Compound; System; Method; Remark; ΔE(free molecule + empty glass → pre-reaction complex) [eV]
non-crystalline TiO2; reaction Ti-O + NH3 → Ti-NH2 + H-O of one molecule with one Ti-O bond, one bond chosen as representative, 2.02 Å long, coordination 6 O at the attacked Ti and 3 Ti at the leaving O, angles to the bond at that O 109° and 129°; PBE0-D3(BJ) on r2SCAN+rVV10 geometries; "not checked against measurements; a learned potential made the glass; other bonds change too; the search is unsure in glasses with a metal"; 1.44